DFT results

A complex of W on the Hf site and H in an interstitial position in m-HfO2 (net spin moment: 0 μB for charge +3, 1 μB for charge +2) was studied in DD-r²SCAN (remark: the pair isn't bound at some charges; the host also self-traps holes; such barriers missed their lab check, and real ones can be far lower), where its classical hole-capture energy barrier from the crossing of the configuration-coordinate curves, initial charge +2 equals 1.23 eV and its Marcus hole-capture barrier, q = +2 equals 1.03 eV.

Within HISS, a complex of Ge on the Ga site and the N vacancy in wurtzite GaN (space group P63mc, #186) (net spin moment: 1 μB for charge +1, 0 μB for charge 0) (remark: such barriers missed their lab check, and real ones can be far lower) is found to have a classical thermal barrier for electron capture from the 1D configuration-coordinate model, starting charge state +1 of 0.08 eV, a Marcus barrier for conduction-band electron capture by the +1 charge state of 0.08 eV, a classical hole-capture energy barrier from the crossing of the configuration-coordinate curves, initial charge 0 of 2.49 eV and a Marcus hole-capture barrier, q = 0 of 2.05 eV.